Calculations on SrRu (space group Pm-3m) (no spin) with r2SCAN meta-GGA yield a density of 6.86 g/cm³, a cohesion energy of 3.11 eV atom⁻¹ and a density of states at the Fermi energy of 1.97 per eV per atom.

Calculations on PdCu7 (space group Cmmm, orthorhombic) with r2SCAN meta-GGA yield a density of 9.60 g/cm³, an energy above the lowest-energy combination of other phases of 4 meV per atom, a cohesion energy of 3.97 eV atom⁻¹ and a density of states at the Fermi energy of 0.28 per eV per atom.

Calculations on Y6MoO12 (space group R-3, rhombohedral) with r2SCAN+rVV10 yield a density of 5.37 g/cm³, an energy above the lowest-energy combination of other phases of -5 meV per atom and a cohesion energy of 7.10 eV atom⁻¹.

With r2SCAN meta-GGA, we obtain for Y6Bi17PtO36 (space group P1, triclinic) a density of 7.77 g/cm³, an energy above the lowest-energy combination of other phases of 96 meV per atom and a cohesion energy of 4.69 eV atom⁻¹.

With r2SCAN meta-GGA, we obtain for Lu11Y12TaO26(O2)11 (space group P1, triclinic) a density of 7.29 g/cm³, an energy above the lowest-energy combination of other phases of 54 meV per atom and a cohesion energy of 6.56 eV atom⁻¹.

Calculations on HfRhBi (space group F-43m) with r2SCAN meta-GGA yield a density of 12.55 g/cm³, an energy above the lowest-energy combination of other phases of -106 meV per atom and a cohesion energy of 5.43 eV atom⁻¹.

With r2SCAN+rVV10, we obtain for Sr(PF6)2 (space group P-4m2, tetragonal) a density of 3.07 g/cm³, an energy above the lowest-energy combination of other phases of 3 meV per atom and a cohesion energy of 4.46 eV atom⁻¹.

Calculations on Ca2RhIrO6 (space group P21/c, monoclinic) with r2SCAN meta-GGA yield a density of 6.88 g/cm³, an energy above the lowest-energy combination of other phases of 25 meV per atom, a cohesion energy of 5.28 eV atom⁻¹ and a density of states at the Fermi energy of 0.23 per eV per atom.

With r2SCAN meta-GGA, we obtain for ThHf2N3 (space group P-3m1, trigonal) a density of 13.19 g/cm³, an energy above the lowest-energy combination of other phases of 16 meV per atom, a cohesion energy of 7.34 eV atom⁻¹ and a density of states at the Fermi energy of 0.28 per eV per atom.

With r2SCAN+rVV10, we obtain for BeSnP2 (space group I-42d) a density of 4.00 g/cm³, an energy above the lowest-energy combination of other phases of 0 meV per atom and a cohesion energy of 3.91 eV atom⁻¹.

Calculations on Ba3Lu2O6 (space group I4/mmm, tetragonal) with r2SCAN meta-GGA yield a density of 7.20 g/cm³, an energy above the lowest-energy combination of other phases of 16 meV per atom and a cohesion energy of 6.16 eV atom⁻¹.

With r2SCAN+rVV10, we obtain for Sr2Mg5Ag5 (space group Pmmm, orthorhombic) a density of 5.00 g/cm³, an energy above the lowest-energy combination of other phases of 23 meV per atom, a cohesion energy of 2.58 eV atom⁻¹ and a density of states at the Fermi energy of 0.48 per eV per atom.

With r2SCAN+rVV10, we obtain for PdGa15Ge4Sb8Te4 (space group Cm, monoclinic) a density of 5.60 g/cm³, an energy above the lowest-energy combination of other phases of 70 meV per atom, a cohesion energy of 3.26 eV atom⁻¹ and a density of states at the Fermi energy of 0.07 per eV per atom.

With r2SCAN meta-GGA, we obtain for HfTa3C4 (space group P2/c) a density of 14.01 g/cm³, an energy above the lowest-energy combination of other phases of 0 meV per atom, a cohesion energy of 8.40 eV atom⁻¹ and a density of states at the Fermi energy of 0.31 per eV per atom.

With r2SCAN meta-GGA, we obtain for TaGe2 (space group Pnma, orthorhombic) a density of 10.73 g/cm³, an energy above the lowest-energy combination of other phases of 72 meV per atom, a cohesion energy of 5.36 eV atom⁻¹ and a density of states at the Fermi energy of 0.40 per eV per atom. Experiment gives TaGe2 (CrSi2 type, P6222) a density of 11.392 g/cm³ (X-ray density).

Calculations on Bi2FeGaO6 (space group P1) with r2SCAN meta-GGA yield a density of 7.96 g/cm³, an energy above the lowest-energy combination of other phases of 20 meV per atom and a cohesion energy of 4.46 eV atom⁻¹.